DFT results

| Compound | Symmetry | Case | Functional | Remark | Result |
|---|---|---|---|---|---|
| ordered CdTe₀.₂₅Se₀.₇₅ | Pmm2 | (001) surface | r²SCAN+rVV10 | - | surface energy 0.5 J m-2 |
| Ir1 O1 Ti3 | Cmcm | (130) surface | r2SCAN | - | H adsorption energy (r2SCAN) -1.06 eV; r2SCAN Ead(CH₃) -0.51 eV; difference in adsorption energy (H minus CH₃) at the r2SCAN level -0.56 eV |
| Re3 Ti1 | P4/mmm | - | r2SCAN | - | theoretical density 16.98 g cm⁻³; decomposition energy (negative if stable) 85 meV/atom; E_coh per atom 7.08 eV atom⁻¹; D(EF) 0.53 per eV per atom |
| xanthiosite (Ni₃(AsO₄)₂) | P2₁/c | - | r²SCAN+U | - | net spin moment 0.0 μB/atom |
| O5 Sr2 Y2 | C2/m | - | HSE06 | - | calculated bandgap 4.8 eV |
| AlGe | P-1 | - | r2SCAN | - | E_f 0.1 eV atom⁻¹ |
| PuSb3 | C2/m | - | r2SCAN | - | net spin moment 0.0 μB/atom |
| ScMnGe | P-62m | (20-21) surface | r2SCAN | - | surface energy 1.5 J m-2 |
| Cl1 Mo1 O4 Sm1 | C2/m | - | r²SCAN+rVV10 | 4f levels left out | calculated bandgap 3.0 eV |
| Mg1 Mn2 O9 P2 | Pnma | - | r²SCAN+U | - | bulk modulus B0 74 GPa |
| Ca4 O20 Si4 Sn3 Ti1 | P1̄ | - | r²SCAN+rVV10 | - | net spin moment 0.0 μB/atom |
| Be1 Po31 Tb32 | Pm3̄m | - | r²SCAN+rVV10 | 4f moments left out | net spin moment 0.0 μB/atom |
| SrGa2B2O7 | Cmcm | - | HSE06 | - | calculated direct band gap 6.12 eV; theoretical density 4.25 g cm⁻³; decomposition energy (negative if stable) 2 meV/atom |
| Al2 La1 Mg4 | Cmmm | (010) surface | r2SCAN | - | WF 3.7 eV |
| O5 Sr2 Ti2 | P4/mmm | neutral V_O defect, O-rich growth conditions | r2SCAN | - | E_form 5.5 eV |
| Al3 Pd2 Y1 | P6/mmm | - | r2SCAN | - | bulk modulus B0 124 GPa |